Computed values

We ran r2SCAN with spin–orbit coupling on electrons in the conduction band of cubic potassium cadmium fluoride [Pm-3m] and found that its Seebeck coefficient (1e+18 cm⁻³ doping, 900 K) is -540 μV K⁻¹, its Seebeck coefficient (1e+19 cm⁻³ doping, 900 K) is -343 μV K⁻¹ and its Seebeck coefficient (1e+20 cm⁻³ doping, 900 K) is -160 μV K⁻¹. When hole carriers in low-temperature Ru2Ge3 is calculated with HSE, the Seebeck coefficient (1e+18 cm⁻³ doping, 900 K) is 431 μV K⁻¹, the Seebeck coefficient (1e+19 cm⁻³ doping, 900 K) is 278 μV K⁻¹ and the Seebeck coefficient (1e+20 cm⁻³ doping, 900 K) is 117 μV K⁻¹.